## As2 O8 Pu1 Tl1 in C2/m, monoclinic
r²SCAN+U results
magnitude of the Pu spin magnetic moment with spin-orbit coupling: 2.62 μB
total spin moment M_spin with spin–orbit coupling (SOC): 2.85 μB per formula unit

## Nb6 V1 W5 in Immm, orthorhombic
r²SCAN results
magnitude of the V spin magnetic moment with spin-orbit coupling: 1.49 μB

## Li3NpHf2S6 in C2/m
r²SCAN results
magnitude of the Np spin magnetic moment with spin-orbit coupling: 3.34 μB

## Pa1 Rb4 S12 U3 in Im-3m, cubic
r²SCAN+rVV10 results
magnitude of the U spin magnetic moment with spin-orbit coupling: 1.09 μB

## Au5 Mn2 Pd2 in Cc, monoclinic
r²SCAN results
magnitude of the Mn spin magnetic moment with spin-orbit coupling: 4.27 μB

## F6 Li1 W1 in P-1, triclinic
r²SCAN+U results
magnitude of the W spin magnetic moment with spin-orbit coupling: 0.42 μB
total spin moment M_spin with spin–orbit coupling (SOC): 0.95 μB per formula unit

## Cr3 Cu2 S8 Sn1 in R-3m, rhombohedral
r²SCAN results
magnitude of the Cr spin magnetic moment with spin-orbit coupling: 2.73 μB

## Na3Mn3USe8 in R-3m
r²SCAN results
magnitude of the Mn spin magnetic moment with spin-orbit coupling: 4.13 μB
magnitude of the U spin magnetic moment with spin-orbit coupling: 1.30 μB
total spin moment M_spin with spin–orbit coupling (SOC): 13.96 μB per formula unit

## Co1 Pt1 Zn2 in P4/mmm, tetragonal
r²SCAN results
magnitude of the Co spin magnetic moment with spin-orbit coupling: 1.76 μB

## F12 Fe2 Pb3 in P-1, triclinic
r²SCAN+U results
magnitude of the Fe spin magnetic moment with spin-orbit coupling: 4.05 μB

## CrReO4 in C2/m
r²SCAN+U results
magnitude of the Cr spin magnetic moment with spin-orbit coupling: 2.34 μB
magnitude of the Re spin magnetic moment with spin-orbit coupling: 0.36 μB

## cubic Laves phase YbNi2
r²SCAN results
magnitude of the Yb spin magnetic moment with spin-orbit coupling: 0.20 μB
magnitude of the Ni spin magnetic moment with spin-orbit coupling: 0.25 μB
total spin moment M_spin with spin–orbit coupling (SOC): 0.59 μB per formula unit

## Cl6 Hg1 Pu1 Tl2 in R3, rhombohedral
r²SCAN+rVV10 results
magnitude of the Pu spin magnetic moment with spin-orbit coupling: 3.67 μB
total spin moment M_spin with spin–orbit coupling (SOC): 3.84 μB per formula unit

## O4 Sr2 Ta1 in I4/mmm, tetragonal
r²SCAN results
magnitude of the Ta spin magnetic moment with spin-orbit coupling: 0.19 μB

## Np1 Rb1 Te3 Tl1 in P21/m, monoclinic
r²SCAN+rVV10 results
magnitude of the Np spin magnetic moment with spin-orbit coupling: 3.36 μB

## Cu1 Ir1 Ni2 in P4/mmm, tetragonal
r²SCAN results
magnitude of the Ni spin magnetic moment with spin-orbit coupling: 0.63 μB
magnitude of the Ir spin magnetic moment with spin-orbit coupling: 0.56 μB

## Am1 Bi6 O12 in R-3, rhombohedral
r²SCAN results
magnitude of the Am spin magnetic moment with spin-orbit coupling: 3.20 μB
total spin moment M_spin with spin–orbit coupling (SOC): 2.88 μB per formula unit

## Fe2 Ir1 Pt2 in Immm, orthorhombic
r²SCAN results
magnitude of the Fe spin magnetic moment with spin-orbit coupling: 3.32 μB
magnitude of the Pt spin magnetic moment with spin-orbit coupling: 0.21 μB

## K3U2VTe6 in C2/m
r²SCAN+rVV10 results
magnitude of the U spin magnetic moment with spin-orbit coupling: 2.38 μB
magnitude of the V spin magnetic moment with spin-orbit coupling: 2.64 μB
total spin moment M_spin with spin–orbit coupling (SOC): 7.78 μB per formula unit

## Gd1 Se6 Tl9 in I4/m, tetragonal
r²SCAN+rVV10 results
magnitude of the Gd spin magnetic moment with spin-orbit coupling: 6.96 μB
total spin moment M_spin with spin–orbit coupling (SOC): 6.98 μB per formula unit

## Cs1 Gd1 Se1 Te2 Zn1 in Cmcm, orthorhombic
r²SCAN+rVV10 results
magnitude of the Gd spin magnetic moment with spin-orbit coupling: 6.97 μB

## Li8 S6 Sb1 in R-3, rhombohedral
r²SCAN results
magnitude of the Sb spin magnetic moment with spin-orbit coupling: 0.15 μB

## Na3 O8 Os1 Tl3 in C2/m, monoclinic
r²SCAN results
magnitude of the Os spin magnetic moment with spin-orbit coupling: 0.88 μB

## Bi2 Cr1 Hf6 in P-62m, hexagonal
r²SCAN results
magnitude of the Cr spin magnetic moment with spin-orbit coupling: 2.33 μB
total spin moment M_spin with spin–orbit coupling (SOC): 2.46 μB per formula unit